DFT results

HSE06 hybrid DFT predicts that Sr2HfZrO6 (space group Cm) (remark: doubtful: it includes the strain energy of another functional's geometry) has an alloy formation enthalpy from the C2/m parent compounds SrZrO3 and SrHfO3 of 0.133 meV/atom.